Within r2SCAN+rVV10//rev-vdW-DF2, the reaction CHNH2* → NH2* + CH* on Mo/Si-terminated tetragonal MoSi2(110) (remark: not checked against measurements) is found to have a ΔE$_{rxn}$ (species adsorbed separately) of -1.60 eV.

Within PBE0-D3(BJ) on r2SCAN+rVV10 geometries, the reaction Si-H + NH3 → Si-NH2 + H2 of one molecule with one Si-H bond in amorphous SiCN:H dielectric whose H atomic fraction is 21% (represented by Si$_{46}$N$_{32}$C$_{26}$H$_{28}$) (at one 1.49 Å Si–H bond selected for a low transition-state energy, attacked Si coordinated by 1 H and 3 C, leaving H by 1 Si) (remark: the same calculation in r2SCAN+rVV10 missed its lab check on reaction energies; the glass is a bond-switching model; this glass's gap and easiest reactions may be those of defects) is found to have a reaction energy E$_{rxn}$ (w.r.t. the isolated molecule and bare glass, by-product outgassed, negative if downhill) of -0.53 eV.

Within r2SCAN+rVV10, the reaction Ge-H* + HfCl4 → Ge-HfCl3* + HCl on Si0.5Ge0.5(100)-(2×1), with one H on each dimer atom (1.22 nm² cell) (remark: not checked against measurements; one random arrangement of the alloy) is found to have a final-state energy with products adsorbed, relative to reactants at infinite separation of 0.76 eV, an overall energy change of reaction from isolated reactants to isolated products of 1.17 eV and a desorption energy E$_{des}$ of the gas-phase product of 0.42 eV.

Within rev-vdW-DF2, the reaction Rh(MeCp)(chd)* → Rh(cyclo[CH2CHCHCHCHCH])(MeCp)* + H* on Rh(111) (chd: 1,3-cyclohexadiene) (remark: this method puts whole depositions too far uphill) is found to have a ΔE$_{rxn}$ (species adsorbed separately) of -2.38 eV.

The etch step (*Ge)(*Si)(*SiF)SiF + F2(g) → (*Ge)(*Si)SiF2 + *SiF2 (F2 breaking the Si-Si dimer bond; Ge in place of one of the site's Si neighbours) on Si(100)-(2×1) slab fully F-capped at the dimers, one F per dimer atom (in-plane supercell area: 1.18 nm2) was studied in rev-vdW-DF2//r2SCAN+rVV10 (remark: not checked against measurements), where its energy of the product relative to the separated reactants equals -8.01 eV.

the surface reaction BCl$_2$_ads → BCl_ads + Cl_ads on single-crystal Ru(0001) was studied in RPBE//rev-vdW-DF2 (remark: not checked against measurements), where its ΔE$_{rxn}$ (species adsorbed separately) equals -1.12 eV.

the reaction CH3CH2CHC* → CH3CHCHC* + H* on Mo(110) was studied in r2SCAN+rVV10//rev-vdW-DF2 (remark: not checked against measurements), where its ΔE$_{rxn}$ (species adsorbed separately) equals -0.60 eV.

The reaction O-[C4H12NSi]* + MoO2Cl2 → O-MoOCl2(O[C4H12NSi])* at a full inhibitor layer of bis(dimethylamino)dimethylsilane (bound by SiMe2(NMe2)2 + H* → SiC4H12N* + C2H7N; 2.1 per nm²), less one molecule per cell, on a-SiO$_2$ with an OH site density of 4.1 sites/nm² (1.45 nm² periodic slab model) was studied in optB88-vdW//r2SCAN+rVV10 (remark: not checked against measurements; one patch of a glass that a learned potential made; the reference layer relaxed to a lower form; the slab has a lower form), where its final-state energy with products adsorbed, relative to reactants at infinite separation equals -0.45 eV.

the reaction ZrI4* + SiH3* → ZrI3* + SiH3I* on Si-terminated ZrSi2(021) (axes c < a < b) was studied in RPBE//rev-vdW-DF2 (remark: this method puts whole depositions too far uphill), where its ΔE$_{rxn}$ (species adsorbed separately) equals 0.89 eV.

Within optB88-vdW//rev-vdW-DF2, the fragmentation of adsorbed CCCCC into CCC and C2 adspecies on Al-terminated Al$_3$Ta(110) (remark: not checked against measurements) is found to have a ΔE$_{rxn}$ (species adsorbed separately) of -1.03 eV.

Within rev-vdW-DF2//r2SCAN+rVV10, the reaction HfCp2Me2 → Hf(C5H5)2Me* + Me* (HfCp2Me2 = bis(cyclopentadienyl)dimethylhafnium) at a full inhibitor layer of aniline (bound by aniline → C6H6N* + ½ H2; 2.0 per nm²), less one molecule per cell, on clean W(110) surface (1.48 nm² periodic slab model) (remark: not checked against measurements) is found to have a final-state energy with products adsorbed, relative to reactants at infinite separation of -0.93 eV.

The reaction H* + H* → H2(g) (recombinative desorption) at neighbouring atoms of two dimers in one row (Si-H and Si-H) on otherwise clean Si(001)-2×1, with one Sn atom just under the site (2.36 nm² cell) was studied in rev-vdW-DF2//r2SCAN+rVV10 (remark: not checked against measurements), where its ΔE$_{rxn}$ (separated products) equals 1.38 eV, its reaction energy to the adsorbed products, before desorption equals 1.30 eV and its desorption energy E$_{des}$ (gaseous product) equals 0.07 eV.

Within rev-vdW-DF2//r2SCAN+rVV10, the reaction Cl* + H* → HCl(g) (recombinative desorption) at the two atoms of one dimer (Si-Cl and Si-H) on otherwise clean Si(001)-2×1 with one Sb atom occupying the closest equivalent top site that is not bonded to the site (2.36 nm² simulation cell) (remark: not checked against measurements) is found to have a ΔE$_{rxn}$ (separated products) of 2.71 eV, a reaction energy to the adsorbed products, before desorption of 2.42 eV and a desorption energy E$_{des}$ (gaseous product) of 0.29 eV.

dissociation of adsorbed cyclo[C(O)CHCHCHCHCHCHCH] into cyclo[C(O)CCHCHCHCHCHCH]* and H* on Cu(111) was studied in optB88-vdW//rev-vdW-DF2 (remark: not checked against measurements), where its ΔE$_{rxn}$ (species adsorbed separately) equals 0.81 eV.

The reaction O-H* + MoO2Cl2 → O-MoO2Cl* + HCl (first ligand exchange) on TiN(111), with a full layer of O in the places of the next N, and H on one O in three (0.93 nm² simulation cell) was studied in RPBE//r2SCAN+rVV10 (remark: not checked against measurements), where its reaction energy after desorption of the gaseous product, relative to the separated reactants equals 0.69 eV, its reaction energy for the lowest-energy site found, between separated reactants and separated products equals 0.39 eV, its reaction energy ΔE, separated reactants → adsorbed products (before desorption) equals 0.62 eV and its desorption energy E$_{des}$ (gaseous product) equals 0.07 eV.

The reaction SiH3* → SiH2* + H* (decomposition of an adsorbed fragment; the group's H moves to a surface C atom that is two bonds from its site) at two neighbouring atoms of a step's edge (C-SiH3 and bare C) on H-precovered 4H-SiC(0001) surface with bilayer steps, bare only where the reaction needs open sites (2.62 nm² simulation cell) was studied in r2SCAN+rVV10 (remark: not checked against measurements), where its energy of the products relative to the reactants equals -0.75 eV.

The reaction O-H* + Ru(tmm)(CO)3 → O-Ru(CO)3(tmm·H)* (Ru(tmm)(CO)3 = tricarbonyl(trimethylenemethane)ruthenium) on a-Ta$_2$O$_5$ with an OH site density of 4.7 sites/nm² (1.27 nm² periodic slab model) was studied in ωB97M-V//r2SCAN+rVV10 (remark: not checked against measurements; one patch of a glass that a learned potential made; the slab has a lower form), where its final-state energy with products adsorbed, relative to reactants at infinite separation equals -0.98 eV.

Within r2SCAN+rVV10//rev-vdW-DF2, the surface reaction NH$_2$NH_ads → NHNH_ads + H_ads on single-crystal Ni(111) (remark: not checked against measurements) is found to have a ΔE$_{rxn}$ (species adsorbed separately) of 0.14 eV.

Within HSE06-D3(BJ)//r2SCAN+rVV10, the etch step *GeF + *O + HF(g) + H2O(g) → *GeF-F + *O-H + H2O(g) (HF splitting its H-F bond over GeF and O, with H2O as the proton's relay) on fluorinated rutile GeO$_2$(110) (5.6 terminal F/nm², 5.6 bridging F/nm²) (in-plane supercell area: 1.07 nm2) (remark: not checked against measurements; other bonds change too; sensitive to the slab's thickness) is found to have a ΔE$_r$ from isolated reactants to desorbed products of 1.18 eV, a reaction energy before product desorption, relative to the separated reactants of 1.09 eV and a desorption energy of the product molecule of 0.09 eV.

Within r2SCAN+rVV10//rev-vdW-DF2, CH$_2$NH* ⟶ CH$_2$N* + H* at the Si-terminated (011) facet of RhSi (MnP structure type, lattice constants b < a < c) (remark: not checked against measurements) is found to have a ΔE$_{rxn}$ (species adsorbed separately) of 0.39 eV.

The reaction H* + H* → H2(g) (recombinative desorption) at neighbouring atoms of two dimers in one row (Ge-H and Ge-H) on otherwise clean Ge(001)-2×1 at ε∥ = −1.5% (2.48 nm² simulation cell) was studied in HSE06-D3(BJ)//r2SCAN+rVV10 (remark: not checked against measurements), where its ΔE$_{rxn}$ (separated products) equals 0.93 eV, its reaction energy to the adsorbed products, before desorption equals 0.83 eV and its desorption energy E$_{des}$ (gaseous product) equals 0.10 eV.

Within optB88-vdW//r2SCAN+rVV10, the reaction O-H* + Mo(PhEt)2 → O-Mo(PhEt)(PhEt·H)* (Mo(PhEt)2 = bis(ethylbenzene)molybdenum) at a full inhibitor layer of acetic acid (bound by AcOH + OH* → C2H3O2* + H2O; 5.4 per nm²), less one molecule per cell, on a-Al$_2$O$_3$ with an OH site density of 7.2 sites/nm² (1.11 nm² periodic slab model) (remark: not checked against measurements; a surface atom is drawn up, over an unknown barrier; one patch of a glass that a learned potential made; the reference layer relaxed to a lower form; the slab has a lower form) is found to have a final-state energy with products adsorbed, relative to reactants at infinite separation of 0.97 eV.

the reaction AlH(Cp)* → AlH* + (Cp)* on Al-terminated γ-TiAl(110) was studied in RPBE//rev-vdW-DF2 (remark: this method puts whole depositions too far uphill), where its ΔE$_{rxn}$ (species adsorbed separately) equals 0.27 eV.

Within RPBE//rev-vdW-DF2, the reaction Ti(CH3NCH2)(N(CH3)2)Cl2* → Ti(N(CH3)2)Cl2* + CH3NCH2* on Al-terminated Al3Ti(110) (remark: this method puts whole depositions too far uphill) is found to have a ΔE$_{rxn}$ (species adsorbed separately) of 0.10 eV.